{"compound": "unpassivated InP(110) surface", "system": "reaction NH3 → NH2* + H* (dissociative adsorption), 1.47 nm² slab cell", "method": "rev-vdW-DF2//r2SCAN+rVV10", "remark": "r2SCAN+rVV10 missed its lab check on barriers", "activation barrier from the adsorbed state [eV]": 1.84, "transition-state energy relative to the separated reactants [eV]": 0.73, "reverse activation energy [eV]": 0.20}
{"compound": "diffusion of oxygen along the Σ3 (112)[1-10] symmetrical tilt grain boundary in face-centered cubic iridium", "method": "RPBE", "remark": "the same calculation in r2SCAN missed its lab check", "E_seg relative to the most stable bulk Ir site (negative = bound) [eV]": -0.58}
{"compound": "clean (111) surface of copper", "system": "surface Cu atom (bonded to H and 9 Cu, and to Al of the adsorbate; 0.1 Å above the adsorbate-free surface's top heavy atom; one of 2 alike) beside intact adsorbed AlH3(NEtMe2), adsorbed at an areal density of 1.14/nm²", "method": "r2SCAN ΔSCF on r2SCAN+rVV10 geometries", "remark": "its lab check passed, but had no case like this; at best metastable, as a reacted form is lower", "E_B(Cu 2p3/2) (E_F = 0, calibrated to one experimental line) [eV]": 933.25, "E_B(Cu 2p3/2) − E_B(substrate Cu 2p3/2) [eV]": 0.45, "initial-state contribution to the Cu 2p3/2 core-level shift relative to the substrate peak [eV]": 0.63, "final-state component of the Cu 2p3/2 CLS (referenced to the substrate line) [eV]": -0.18}
{"compound": "the gas-phase ion-pair formation e⁻ + Cr(CO)4(NMe3) → Cr(CO)4⁻ + NMe3⁺ + e⁻", "method": "r2SCAN-D4//ωB97X-D3(BJ)", "remark": "not checked against measurements", "reaction threshold energy from thermochemistry at 0 K [eV]": 7.03}